{"compound": "single Cr atom adsorbed on Rh(100)", "method": "RPBE", "remark": "the same calculation in r2SCAN+rVV10 missed its lab check on barriers; may be too low, as the atom has already sunk at this saddle; functionals disagree on its spin", "barrier for exchange with a surface atom [eV]": 0.763}
{"compound": "a single Cu adatom on two layers of pseudomorphic Ag on Ru(0001)", "method": "RPBE", "remark": "not checked against measurements; the search for paths was incomplete; a lower site may have been missed; the adatom is metastable, as it's lower once it enters or rearranges the surface; it may sink or react before it hops; the added element's arrangement is assumed", "barrier for exchange with a surface atom [eV]": 0.308}
{"compound": "single Mo adatom on Ta(110) with Si in a quarter of its top layer", "method": "RPBE", "remark": "not checked against measurements; a lower route may have been missed; the adatom is metastable, as it's lower once it enters or rearranges the surface; it may sink or react before it hops; the added element's arrangement is assumed", "barrier for exchange with a surface atom [eV]": 0.632}